Simulation summary

Q: What does PBE0-D3(BJ)/SMD//B3LYP-D4 with no outer waters give for the aqueous conversion of [CuF2(H2O)4] (octahedral, doublet) to [CuF2(H2O)3] (square pyramidal, doublet) (balanced by liquid water) (remark: not checked against measurements)?
A: The standard Gibbs energy change at 25 °C is -8.4 kJ/mol.

Q: What does LC-ωPBE-D3(BJ)/SMD//B3LYP-D4 with no outer waters give for the aqueous conversion of [Ni(C2O4)(H2O)4] (octahedral, triplet, ligand bound by 2 carboxyl O) to [Ni(C2O4)(H2O)3] (square pyramidal, triplet, ligand bound by 2 carboxyl O) (balanced by liquid water; ligand, in any protonation state: oxalate) (remark: not checked against measurements)?
A: The standard Gibbs energy change at 25 °C is 19.1 kJ/mol.

Task: estimate the r2SCAN-D4/SMD//B3LYP-D4 with no outer waters result for the aqueous conversion of [SnF(H2O)5]³⁺ (octahedral, singlet) to [SnF(H2O)6]³⁺ (capped trigonal prismatic, singlet) (water in the balanced reaction taken as liquid) (remark: not checked against measurements).
Answer: standard Gibbs energy change at 25 °C 3.1 kJ/mol

Q: What does ωB97M-V/SMD//B3LYP-D4 with 12 explicit outer waters and a learned potential's vibrations give for the aqueous conversion of [Cu(NO2)(H2O)3] (tetrahedral, singlet, ligand bound by 1 N) to [Cu(NO2)(H2O)] (linear, singlet, ligand bound by 1 N) (balanced by liquid water; ligand, in any protonation state: nitrite) (remark: not checked against measurements; unsure by about 10 kJ/mol)?
A: The standard Gibbs energy change at 25 °C is 16.0 kJ/mol.

Q: What does r2SCAN-D4/SMD//B3LYP-D4 with no outer waters give for the aqueous conversion of [Cu(C2H2N3)(H2O)5]⁺ (octahedral, doublet, ligand bound by 1 ring N) to [Cu(C2H3N3)(OH)(H2O)2]⁺ (square planar, doublet, ligand bound by 1 ring N, protonated at ring N) (balanced by liquid water; ligand, in any protonation state: 1,2,4-triazole) (remark: not checked against measurements)?
A: The standard Gibbs energy change at 25 °C is 3.8 kJ/mol.

Q: What does ωB97M-V/SMD//B3LYP-D4 with no outer waters give for the aqueous conversion of [Bi(NH3)2(OH)(H2O)3]²⁺ (roughly octahedral, singlet) to [Bi(NH3)2(OH)(H2O)2]²⁺ (square pyramidal, singlet) (balanced by liquid water) (remark: not checked against measurements)?
A: The standard Gibbs energy change at 25 °C is -2.3 kJ/mol.

Q: What does LC-ωPBE-D3(BJ)/SMD//B3LYP-D4 with no outer waters give for the aqueous conversion of [MoO3(C2H4NO2)(H2O)]⁻ (distorted octahedral, singlet, ligand bound by 1 amine N and 1 carboxyl O) to [MoO2(C2H4NO2)(OH)2]⁻ (octahedral, singlet, ligand bound by 1 amine N and 1 carboxyl O) (balanced by liquid water; ligand, in any protonation state: glycinate) (remark: not checked against measurements)?
A: The standard Gibbs energy change at 25 °C is 4.7 kJ/mol.

Q: What does LC-ωPBE-D3(BJ)/SMD//B3LYP-D4 with no outer waters give for the aqueous conversion of [VO2(C4H4O6)(H2O)]⁻ (distorted trigonal bipyramidal, singlet, ligand bound by 1 alcohol O and 1 carboxyl O, protonated at alcohol O and carboxyl O) to [VO(C4H4O6)(OH)2]⁻ (trigonal bipyramidal, singlet, ligand bound by 1 alcohol O and 1 carboxyl O, protonated at alcohol O and carboxyl O) (balanced by liquid water; ligand, in any protonation state: L-tartrate) (remark: not checked against measurements)?
A: The standard Gibbs energy change at 25 °C is 6.5 kJ/mol.